With Stillinger-Weber (force field), we obtain for ordered Cd₀.₈Hg₀.₂Se₀.₄Te₀.₆ (R3m) (remark: without LO-TO splitting) a highest-frequency Γ mode without LO–TO splitting of 239 cm-1.
With PET-OMat-S (machine-learned potential), we obtain for Ru at the Ti position in anatase (titanium(IV) oxide) (1 out of 10) a substitution energy E_sub of 7.2 eV.
Calculations on D1a Ni₄Mo with SCAN yield an average DOS within approximately ±0.4 eV of the Fermi level of 1.037 states/eV per atom.
With SevenNet-0 (machine-learned potential), we obtain for ordered Zr₀.₇₅Ti₀.₂₅CoNiZn (I-42m) (remark: doubtful: it relaxed to a cell whose proportions differ from the given one's by over 8%) a heat of formation of -0.4 eV per atom.